DFT results

With PBEsol, we obtain for perovskite SrTiO3 with 1 Hf for Ti in 4 formula units ((001) film at +2% biaxial strain, space group P1, pseudocubic axes a ≤ b) (remark: not checked against measurements; for one orientation of the dopants; the cell is polar, so this may be a frozen ferroelectric's response; omits the quantum motion that keeps real SrTiO3 non-polar; includes local shifts around the defects) an ionic polarisation using formal charges of 22.6 μC/cm². Calculations on a TiO2/HfO2 superlattice (rutile phase, (100) stacking) (repeat unit of 5 + 1 cation layers, cell fully relaxed in P2, parent rutile coordinate system) with PBEsol (remark: not checked against measurements; the rutile cell can't hold a distortion that may lower it; functionals disagree on whether it's polar; the cell is polar, so this may be a frozen ferroelectric's response; undoped rutile TiO2 comes out much too soft) yield an ionic polarisation using formal charges of 18.9 μC/cm².